* monoclinic ordered Al₁.₂₅Ga₀.₇₅NAs [Cm]: PET-MAD-S 1.6 (machine-learned potential) volume 16.6 Å³ per atom
* monoclinic Pb₆CdSnSe₈ [P2/m], -1.5% [100] uniaxial strain: r²SCAN volume 28.2 Å³ per atom